Calculated properties

## CsRb₃Se₆ (space group Cm, monoclinic)
PBEsol results
average distance from Rb to its 7 nearest neighbors: 3.505 angstrom
average distance from Cs to its 7 nearest neighbors: 3.566 angstrom